According to PET-OMat-S (machine-learned potential), Zr<sub>4</sub>RuSi<sub>4</sub> (space group C2/m, #12) has an atomic volume of 17.3 Å3/atom.